| compound | symmetry | system | method | result |
|---|---|---|---|---|
| Co<sub>2</sub>Hf<sub>2</sub>SbAs | I-42d | iron replacing cobalt (FeCo) | the study of a defect (r²SCAN, along one configuration coordinate) | acceptor-related photoluminescence bandwidth (room temperature) 0.20 eV; defect Huang-Rhys factor S 5.7 |
| cobalt diselenide | Pbcn | - | DFT (r2SCAN) | modulus of elasticity in shear 56 GPa; elastic modulus 142 GPa |
| FeAsO4 | Pnma | - | r²SCAN+U+rVV10 | calculated electronic band gap 2.79 eV |
| TlAg<sub>6</sub>Sc<sub>5</sub>Se<sub>12</sub>O<sub>48</sub> | C2/m | - | DFT (r2SCAN) | ρ<sub>calc</sub> 4.36 g/cc; E<sub>hull</sub> (compound itself excluded from the hull) 11 meV per atom; energy of cohesion 4.04 eV/atom |
| (010)-oriented AgLa<sub>3</sub>Sb<sub>2</sub>Te<sub>2</sub> surface | Cc | - | r²SCAN+rVV10 | E<sub>vac</sub> − E<sub>VBM</sub> 4.39 eV |
| Ni<sub>6</sub>NbSi | Pm-3m | - | DFT (r2SCAN) | modulus of elasticity in shear 102 GPa; elastic modulus 266 GPa |
| (0001)-oriented Ca<sub>3</sub>Sr<sub>2</sub>As<sub>3</sub> surface | P6<sub>3</sub>/mcm | - | r²SCAN+rVV10 | E<sub>surf</sub> 0.68 J/m^2 |
| W<sub>4</sub>Na<sub>15</sub>O<sub>20</sub> | P-1 | - | r²SCAN+U | calculated electronic band gap 1.03 eV |
| YNaK<sub>2</sub>F<sub>6</sub> | P2<sub>1</sub>/c | - | hybrid DFT (HSE06) | calculated electronic band gap 9.15 eV |
| HfCaN<sub>2</sub> | Fd-3m | - | DFT (r2SCAN) | enthalpy of formation -1.80 eV/atom |
| La2Th3O | C2/m | (201) surface | DFT (r2SCAN) | vacuum work function 3.01 eV |
| (101)-oriented GaBe<sub>2</sub>Si<sub>2</sub>N<sub>5</sub> surface | P2<sub>1</sub> | - | DFT (r2SCAN) | E<sub>vac</sub> − E<sub>VBM</sub> 6.39 eV |
| Ta<sub>2</sub>MnF<sub>12</sub> | R-3 | - | optB86b-vdW | interlayer sliding barrier 1.05 meV Å⁻²; interlayer sliding barrier (at the harder gap if there are two) 1.05 meV Å⁻² |
| (10-2)-oriented Ti<sub>5</sub>Bi<sub>2</sub>O<sub>13</sub> surface | P-1 | - | r²SCAN+rVV10 | E<sub>surf</sub> 1.18 J/m^2 |
| GaZn<sub>3</sub>N<sub>3</sub> | R3m | - | DFT (r2SCAN) | net magnetic moment μ 0.00 Bohr magnetons per atom |
| InAlAs2 | Pna21 | (210) surface | r²SCAN+rVV10 | E<sub>surf</sub> 0.75 J/m^2 |